First-principles data

When an In atom (bonded to 6 O; 3.74 Å from the defect) at an O vacancy (charge +2; the missing O was bonded to 1 In, 1 Ga and 2 Zn; nearest metals Zn at 2.2 Å, Zn at 2.4 Å, In at 2.4 Å, Ga at 3.0 Å and In at 3.6 Å) in InGaZnO4 with an amorphous structure is calculated with HSE06 on r2SCAN geometries (remark: such values missed their lab check, which had only other elements; a learned potential made the glass; includes a lasting rearrangement of the glass; the sign means little, as η is near 1), the ¹¹⁵In quadrupolar coupling constant C_Q is 165 MHz.